[DD-PBE0 on HSE06 geometries] monoclinic HfO2 in P21/c, F on O's site next to interstitial H, charge -1, spin 1/2, on the O site with 3 Hf at a mean 2.08 Å, about C1 symmetry, nucleus: Hf with 7 O at 2.07 to 2.30 Å, 3.25 Å from the atom with the most spin (remark: hardly checked against measurements for such a metal; this charge is never the stable one; the orbital term is left out, and may be large; the isotropic part lacks core polarization): Hf-177 isotropic HFCC = -12.2 MHz, ¹⁷⁷Hf anisotropic hyperfine parameter b (A∥ = a + 2b) = 5.87 MHz